Within r²SCAN on r²SCAN+rVV10 geometries, a free-standing (201) film of 8 cation layers cut from antipolar orthorhombic (Pbca) HfO2 (indexed on a 10.0 × 5.2 × 5.0 Å cell, with 6 H2O taken up on each face per 74 Å² cell) (remark: not checked against measurements; some molecules are loosely bound and turn easily; sensitive to the arrangement of H) is found to have an absolute value of the vacuum-level discontinuity across the film of 0.00 eV. Within PBEsol on r²SCAN+rVV10 geometries, an M-phase (P21/c) ZrO$_{2}$ (010) film with 6 layers of metal ions and vacuum on both sides (with 2 H2O taken up on each face per 27 Å² cell) (remark: not checked against measurements; sensitive to the arrangement of H) is found to have an absolute value of the vacuum-level discontinuity across the film of 0.00 eV. Within PBEsol on r²SCAN+rVV10 geometries, a free-standing (11-20) film of 8 cation layers cut from hexagonal (P-3m1) La2O3 (indexed on a 3.9 × 3.9 × 6.1 Å cell, with 2 HF taken up on each face per 41 Å² cell) (remark: not checked against measurements; sensitive to the arrangement of H) is found to have an absolute value of the vacuum-level discontinuity across the film of 0.01 eV. Within r²SCAN on r²SCAN+rVV10 geometries, a free-standing Hf$_{0.5}$Zr$_{0.5}$O$_{2}$ slab (parent phase: non-polar orthorhombic Pbcn, orientation: (110), cation layers: 4) (indexed on a 5.0 × 5.7 × 5.2 Å cell, Hf and Zr in alternate planes, with 2 H2O taken up on each face per 39 Å² cell) (remark: not checked against measurements; sensitive to the arrangement of H) is found to have an absolute value of the vacuum-level discontinuity across the film of 0.00 eV. a freestanding Al$_{2}$O$_{3}$ thin film with (010) surfaces and 10 cation layers derived from the bulk θ structure (C2/m) (indexed on a 11.8 × 2.9 × 5.6 Å cell, with 3 H2O taken up on each face per 64 Å² cell) was studied in r²SCAN on r²SCAN+rVV10 geometries (remark: not checked against measurements; sensitive to the arrangement of H), where its absolute value of the vacuum-level discontinuity across the film equals 0.00 eV.